Computed values

| crystal | space group | case | method | remark | result |
|---|---|---|---|---|---|
| InGaZnO4 | P2/m | P-for-O substitution (P_{O}), Ga and Zn ordered in rows, charge +2, spin 1/2, on the O site with 2 Ga and 2 Zn at a mean 2.03 Å, about C1 symmetry, nucleus: O with 1 Ga at 1.97 Å and 3 In at 2.18 to 2.38 Å, 2.73 Å from the atom with the most spin | r2SCAN on HSE06 geometries | this charge is never the stable one; in a test radical the isotropic part was over 25% off the all-electron value | ¹⁷O A_iso -16.1 MHz; anisotropic ¹⁷O hyperfine coupling constant b (A∥ = a + 2b) -9.19 MHz |
| wurtzite ZnO | P63mc | As on O's site, charge 0, spin 1/2, about Cs symmetry, nucleus: O with 4 Zn at 1.97 to 1.98 Å, 3.21 Å from the atom with the most spin | PBEsol on HSE06 geometries | - | ¹⁷O A_iso -23.7 MHz; anisotropic ¹⁷O hyperfine coupling constant b (A∥ = a + 2b) -10.5 MHz; ¹⁷O NQCC -0.91 MHz; net spin within the atom's Voronoi cell 0.070 electrons |
| low quartz (SiO2) | - | Ge–Al complex (Ge_{Si}–Al_{Si}), charge 0, spin 1/2, about C1 symmetry, nucleus: O with 1 Si at 1.62 Å and 1 Ge at 1.71 Å, 2.82 Å from the atom with the most spin | r2SCAN on HSE06 geometries | HSE06, which gave the structure, may spread the hole too far; in a test radical the isotropic part was over 25% off the all-electron value | ¹⁷O A_iso -1.10 MHz; anisotropic ¹⁷O hyperfine coupling constant b (A∥ = a + 2b) -7.25 MHz |
| 4H-SiC | - | vacancy–O complex (V_{C}–O_{C}), 4H polytype, charge +1, spin 1/2, on the hexagonal site of C and the quasi-cubic site of C, about Cs symmetry, nucleus: O with 3 Si at 1.84 to 1.85 Å, part of the defect, 3.71 Å from the atom with the most spin | r2SCAN on HSE06 geometries | in a test radical the isotropic part was over 25% off the all-electron value | ¹⁷O A_iso 4.40 MHz; anisotropic ¹⁷O hyperfine coupling constant b (A∥ = a + 2b) 0.32 MHz |
| monoclinic HfO2 | - | Mn-for-Hf substitution (Mn_{Hf}), charge -2, spin 5/2, about C1 symmetry, nucleus: O with 3 Hf at 2.09 to 2.15 Å and 1 Mn at 2.44 Å, 2.44 Å from the atom with the most spin | r2SCAN on HSE06 geometries | in a test radical the isotropic part was over 25% off the all-electron value | ¹⁷O A_iso -5.65 MHz; anisotropic ¹⁷O hyperfine coupling constant b (A∥ = a + 2b) -1.15 MHz |
| alpha-Al2O3 | - | vacancy–C complex (V_{Al}–C_{Al}), charge -1, spin 1/2, about C1 symmetry, nucleus: O with 3 Al at 1.77 to 1.86 Å, 3.14 Å from the atom with the most spin | r2SCAN on HSE06 geometries | in a test radical the isotropic part was over 25% off the all-electron value | ¹⁷O A_iso -8.00 MHz; anisotropic ¹⁷O hyperfine coupling constant b (A∥ = a + 2b) -8.09 MHz |
| HfZrO4 | Pc | Mg on Hf's site, polar orthorhombic phase, Hf and Zr in alternate (001) planes, charge -1, spin 1/2, about C1 symmetry, nucleus: O with 2 Zr at 2.05 to 2.14 Å and 1 Hf at 2.14 Å, 2.79 Å from the atom with the most spin | PBEsol on HSE06 geometries | - | ¹⁷O A_iso -3.83 MHz; anisotropic ¹⁷O hyperfine coupling constant b (A∥ = a + 2b) -4.60 MHz; ¹⁷O NQCC 1.92 MHz; net spin within the atom's Voronoi cell 0.027 electrons |
| HfSiO4 | I41/amd | vacancy of O next to a vacancy of Si, charge -3, spin 1/2, about Cs symmetry, nucleus: O with 1 Si at 1.63 Å and 2 Hf at 2.19 Å, 2.19 Å from the atom with the most spin | DD-PBE0 on HSE06 geometries | - | ¹⁷O A_iso -15.0 MHz; anisotropic ¹⁷O hyperfine coupling constant b (A∥ = a + 2b) -2.19 MHz; ¹⁷O NQCC -3.44 MHz; net spin within the atom's Voronoi cell 0.077 electrons |